{"formula": "InGa2B2P5", "sg": "R3m", "case": "(11-20) surface, 3.6 Å film", "xc": "hybrid DFT (HSE06)", "electron affinity [eV]": 3.7}
{"formula": "Zr2NiCu", "sg": "P21/m", "xc": "r2SCAN+rVV10", "E_form [eV atom⁻¹]": -0.3}
{"formula": "tetragonal perovskite SrNbO3 (100)", "sg": "I4/mcm", "case": "8.5 Å film", "xc": "DFT (r2SCAN)", "γ_surf [J m-2]": 1.4}
{"formula": "B4P2AsSb", "sg": "Cm", "case": "Ge_As, 1 in 4", "xc": "DFT-PBEsol", "substitutional energy [eV]": 0.8}
{"formula": "ordered In0.5Al0.5N", "sg": "Pmn21", "case": "neutral N_i, 32-atom cell", "xc": "DFT (LDA)", "total spin moment per cell [μB]": 1, "maximum site-projected spin moment [μB]": 0.588}
{"formula": "Mg2Pt5Au", "sg": "Pbam", "case": "neutral v_Pt (site 2 of 3), 32-atom cell, from the pure elements", "xc": "PET-OMat-S (machine-learned potential)", "formation energy E_f [eV]": 1.3}
{"formula": "MnPt2Zn8 (010)", "sg": "Immm", "case": "10.5 Å film", "xc": "r2SCAN+rVV10", "remark": "not the ground state", "density of electronic states g(E) within roughly 0.2 eV on either side of the Fermi level [states/eV per atom]": 0.328, "maximum site-projected spin moment [μB]": 4.091}
{"formula": "Ca2AgGa6Sn", "sg": "C222", "case": "Ba_Ca, 1 in 6", "xc": "PET-OMat-S (machine-learned potential)", "substitutional energy [eV]": -0.3}
{"formula": "In2GaAlP4", "sg": "Amm2", "case": "Si_P (next to 2 Ga and 2 In), 1 in 24", "xc": "r2SCAN+D4", "substitutional energy [eV]": 2.0}
{"formula": "LaIrAs2", "sg": "R-3m", "case": "neutral As_Ir, 32-atom cell, from the pure elements", "xc": "BEEF-vdW", "remark": "doubtful: it includes the strain energy of another functional's geometry", "formation energy E_f [eV]": 2.7}
{"formula": "LaY5Bi6", "sg": "C2/m", "case": "Ge substituting for Bi (site 2 of 2), 1 in 18", "xc": "HSEsol", "density of electronic states g(E) within roughly 0.4 eV on either side of the Fermi level [states/eV per atom]": 0.133}
{"formula": "Fr2Pd3Te4 (110)", "sg": "Fmmm", "case": "8.9 Å film", "xc": "DFT (r2SCAN)", "vacuum work function [eV]": 3.4}
{"formula": "HfS (110)", "sg": "I41md", "case": "11.9 Å film", "xc": "HSEsol", "remark": "doubtful: it includes the strain energy of another functional's geometry", "γ_surf [J m-2]": 2.0}
{"formula": "c-BN", "case": "Co_B, 6.25% Co", "xc": "TASK", "total spin moment per cell [μB]": 4.006, "maximum site-projected spin moment [μB]": 2.809}
{"formula": "Sr2CaMg3", "sg": "P4/mmm", "case": "(110) surface, 5.7 Å film", "xc": "HSEsol", "density of electronic states g(E) within roughly 0.2 eV on either side of the Fermi level [states/eV per atom]": 0.814}
{"formula": "ZrAg4", "sg": "C2/m", "xc": "DFT (LDA)", "density of electronic states g(E) within roughly 0.4 eV on either side of the Fermi level [states/eV per atom]": 0.410}